TiWO5 (Pmn21), (100) surface, 7.6 Å film by r2SCAN meta-GGA -> calculated band gap 2.63 eV
ordered Rb0.5K0.5Cl(11-20) (R-3m), 4.5 Å thick film by PBE0@PBE -> ionization energy 7.41 eV